PBEsol on r2SCAN+rVV10 geometries gives rutile TiO2 with 2 Sc for Ti and 1 O vacancy in 8 formula units (lowest arrangement found, (110) film clamped to the lattice of SnO2, space group Cm, the ideal rutile cell's axes a ≤ b) (remark: this method missed its lab check; for one orientation of the dopants) an a-axis high-frequency permittivity ε∞ of 5.77, a clamped-ion permittivity along the b axis of 5.79 and an optical permittivity ε∞ along c of 6.46. r2SCAN+rVV10 gives Si(111), with one H on each top Si atom, after adsorbing 1.7 HCl per nm² (1.15 nm² cell) (remark: a rebuilt layer, which a real surface needn't reach; this method missed its lab check on level shifts) an E_VBM − E_vac of the slab of -5.41 eV and a conduction band minimum of the slab relative to vacuum of -4.07 eV. ωB97X-D3(BJ) gives the product complex (PC) for the ligand exchange IrF6(g) + TiCl4(g) → IrClF5(g) + TiCl3F(g) (quartet state) a Ti–F separation for the bond created by the reaction of 1.73 Å and a Mayer bond order of the new Ti–F bond made by the reaction of 1.12. harmonic transition-state theory on r2SCAN+rVV10//rev-vdW-DF2 gives MoO(acac)(ad) → Mo(acac)(ad) + O(ad) on molybdenum (110) (acac: acetylacetonate) (remark: the same calculation in rev-vdW-DF2 missed its lab check on barriers; the barrier may be far too high, as the path may not begin at the reactant's lowest pose) a log10 kf(200 °C) in s⁻¹ of 0.8, a log10 kf(300 °C) in s⁻¹ of 2.9, a log10 kf(400 °C) in s⁻¹ of 4.3 and a 300 °C reverse rate constant per site at unit coverages, log10(k/s⁻¹) of 5.3. ωB97M(2)//PBE0-D3(BJ) gives the gas-phase reaction Cr(CO)5(NMe3) → Cr(CO)5 + NMe3 (remark: this method missed its lab check) a bond dissociation energy at 298 K (as an enthalpy) of 148.4 kJ mol⁻¹. LAK on r2SCAN geometries predicts that an O atom (bonded to 1 In and 3 Zn; to 1 In and 2 Zn without the defect; 3.98 Å from the defect) at interstitial H (charge +1; as a hydroxyl; nearest metals Zn at 2.3 Å, In at 2.6 Å, In at 2.7 Å, In at 2.8 Å and In at 2.9 Å) in amorphous In-Ga-Zn oxide (In:Ga:Zn = 5:1:3) (remark: such values missed their lab check; a learned potential made the glass) has a NQCC C_Q for ¹⁷O of -1.15 MHz. optB88-vdW//r2SCAN+rVV10 gives 1,2-ethanedithiol adsorbed on bare (100) face of TiN (1.16 nm² supercell) (remark: not checked against measurements; its electronic state is in doubt) an energy of molecular adsorption, with negative values meaning bound of -1.21 eV. PBE0-D3(BJ)/SMD//B3LYP-D4 predicts that the aqueous cleavage of the Si-N bond of Si(SiH3)(NH2)2-NHSiH3 (a cluster model of silicon-rich nitride) by OH⁻ (3 further explicit waters, etchant at 1 mol/L, associative path) (remark: this method missed its lab check; the change with temperature is unreliable; ωB97M-V's Si-N barriers are far below those from measured etch rates) has a log10 of the reaction rate per bond in 1/s from the Eyring equation at 80 °C with 1 M etchant of 3.3. PBE0-D3(BJ) on r2SCAN+rVV10 geometries predicts that the reaction Si-CH3 + HCl → Si-Cl + CH4 of one molecule with one Si-CH3 bond in hydrogenated amorphous silicon carbonitride (SiCN:H) with 39% H (modelled as Si36N22C28H54) (at one 1.87 Å bond picked for a low transition state, with the attacked Si bonded to 1 N and 3 C, and the leaving C to 3 H and 1 Si at angles of 111°, 111° and 112° to the bond) (remark: not checked against measurements; the glass is a bond-switching model) has a relative energy ΔE of the reactant complex (free gas + empty glass = 0) of -0.27 eV. r2SCAN+rVV10 gives the reaction Si-CH3 + HCl → Si-Cl + CH4 of one molecule with one Si-CH3 bond in OSG (SiCOH) with two methyl groups per three Si atoms (modeled as Si27C18O45H54) (one bond chosen for a low TS, 1.83 Å long, coordination 3 O + 1 C at the attacked Si and 3 H + 1 Si at the leaving C, angles to the bond at that C 111°, 111°, 111°) (remark: not checked against measurements; the glass is a bond-switching model) a relative energy ΔE of the reactant complex (free gas + empty glass = 0) of -0.22 eV. PBE0-D3(BJ)//ωB97X-D3(BJ) gives an intermediate formed when ZnCl2 undergoes gas-phase ligand exchange with AlH(CH3)2 to yield ZnHCl and Al(CH3)2Cl (singlet state, after bond formation but before bond cleavage) (remark: not checked against measurements) an enthalpy relative to the separated reactants at 298 K of -137.0 kJ mol⁻¹. HSEsol gives a Cu atom occupying an In lattice site in cubic diindium trioxide (most stable geometry for each charge state) (remark: the supercell may bias an open shell's anisotropy; not checked against measurements) a lowest principal value of the force dipole tensor at defect charge q = -1, Fermi level at the top of the valence band (positive when it dilates the crystal) of -7.0 eV, a second-largest principal value of the elastic dipole tensor Pij at q = -1 with the Fermi level at the valence band edge (positive sign for expansion) of -3.1 eV and a maximum principal elastic dipole, charge -1, EF − E_VBM = 0 (positive for expansion) of -0.8 eV.